DFT results

α-AlF3(01-12), 5c site, reaction Al* + 3 F* + 3 Zn(C2H5)2(g) → Al vacancy + Al(C2H5)3(g) + 3 ZnF(C2H5)(g) at a top Al atom (originally bonded to 5 F), cell area 1.92 nm²
functional: RPBE//r2SCAN+rVV10
remark: r2SCAN+rVV10 missed its lab check on which materials etch
energy of the overall reaction per atom removed: 5.38 eV

clean Si(001)-2x1, neutral Al atom on Si's site, surface supercell of 2.36 nm²
functional: RPBE//r2SCAN+rVV10
remark: r2SCAN+rVV10 missed its lab check; includes a rearrangement of the surface; may include the trapping of the dopant's carrier
E_seg, 9th → 3rd layer, under a dimer row (negative if favorable): -0.71 eV
layer-9-to-layer-4 segregation energy, beneath-dimer-row position, negative values favour segregation: -0.29 eV